Calculated properties

Ga2Al3Sb2P3 [Cm]
functional: DFT-PBEsol
formation energy per atom: -0.32 eV atom⁻¹

Mg2HgZnTe4 [P-4m2], gallium incorporated on the mercury sublattice (GaHg), 1 in 4
functional: r²SCAN0
remark: doubtful
total magnetization of the cell: 0.500 Bohr magnetons
max. atomic spin moment m_s: 0.139 Bohr magnetons

fluorite-type PtSn2 [Fm-3m], (311) surface, 3.9 Å film
functional: DFT-PBEsol
WF: 4.23 eV

BaSbAs2 [C2/m], Bi substituting for Sb, 1 in 8
functional: mTASK
density of states within about 0.4 eV of the Fermi energy: 0.036 states/eV per atom

Ba6TiO8 [Fm-3m]
functional: DFT-HSE06
volume per atom: 20.0 Å³/atom

La8P4Se2S [C2/m]
functional: HSEsol
density of states within about 0.4 eV of the Fermi energy: 0.429 states/eV per atom
energy of mixing ΔE_mix (reference states: La8P4S3 and La8P4Se3, both in space group C2/m): 6.404 meV atom⁻¹

Sr6RhSb2(10-10) slab [P-62m], 7.5 Å film
functional: r²SCAN+SOC
remark: doubtful: it includes the strain energy of another functional's geometry
surface energy γ: 0.48 J m-2

KNaTl2O2 [Cm]
functional: DFT-PBEsol
electron band mass: 0.38 m0